Simulation summary

## H2* dissociation to 2 H* on Rh(211) pre-covered with 7.5 O atoms/nm², cell cross-section 1.07 nm^2
rev-vdW-DF2 results
remark: this method missed its lab check on clean surfaces' barriers; any barrier to entering the layer is left out
apparent activation energy relative to the gas-phase reactant: -0.31 eV

## surface reaction CH3OH_ads → CH3O_ads + H_ads on Ru(10-15) with 8.9 × 10¹⁴ cm⁻² of preadsorbed O, cell cross-section 1.35 nm^2
rev-vdW-DF2 results
remark: this method missed its lab check on clean surfaces' barriers; the layer rearranges into a higher form than its reference, and a lower one may exist; the search may have missed a lower arrangement of the layer; any barrier to entering the layer is left out
apparent activation energy relative to the gas-phase reactant: 0.29 eV

## the reaction Co(CH2CHCH2)(CO)3* → Co(CO)3* + CH2CHCH2* on Si-terminated CoSi2(111) precovered with 8.1 Cl per nm², 1.49 nm² cell
RPBE//rev-vdW-DF2 results
remark: the surface itself rearranges; a lower path may have been missed
apparent activation energy relative to the gas-phase reactant: 3.35 eV

## the reaction Mo(PhEt)2* → Mo(cyclo[C(CHCH3)CHCHCHCHCH])(PhEt)* + H* on Mo(321) precovered with 0.6 PhEt per nm², 1.67 nm² cell, PhEt: ethylbenzene
rev-vdW-DF2 results
remark: this method missed its lab check on clean surfaces' barriers; any barrier to entering the layer is left out
apparent activation energy relative to the gas-phase reactant: -5.00 eV

## H loss from Si3H8* to give SiH3SiH2SiH2* and H* on the Si-terminated (210) facet of HfSi (axis convention b < c < a)
r2SCAN+rVV10//rev-vdW-DF2 results
remark: the same calculation in rev-vdW-DF2 missed its lab check
apparent activation energy relative to the gas-phase reactant: -2.35 eV

## elementary step CH3CHCH2* → CH2CHCH2* + H* on CO-covered Ir(211) with 7.3 preadsorbed CO per nm², cell cross-section 1.09 nm^2
optB88-vdW//rev-vdW-DF2 results
remark: the same calculation in rev-vdW-DF2 missed its lab check on clean surfaces' barriers; the layer has a lower arrangement that the search missed; the barrier may be too high, as the path starts above the reactants' lowest state; the layer rearranges into a higher form than its reference, and a lower one may exist; any barrier to entering the layer is left out
apparent activation energy relative to the gas-phase reactant: -0.98 eV

## Si3H8* → SiH3SiHSiH3* + H* step on CsCl-type RuSi(110) with Ru/Si termination and a tmm precoverage of 2.1 nm⁻², 0.97 nm² cell, tmm: trimethylenemethane
rev-vdW-DF2 results
remark: this method missed its lab check on clean surfaces' barriers; the barrier may be far too high, as the path may not begin at the reactant's lowest pose
apparent activation energy relative to the gas-phase reactant: -2.30 eV

## SiH2I2* → SiHI2* + H* on Br-precovered, Si-terminated tetragonal WSi2(112) (6.4 Br/nm²), cell cross-section 1.24 nm^2
rev-vdW-DF2 results
remark: this method missed its lab check on clean surfaces' barriers; the layer has a lower arrangement that the search missed; the surface itself rearranges; the layer rearranges into a higher form than its reference, and a lower one may exist
apparent activation energy relative to the gas-phase reactant: 1.27 eV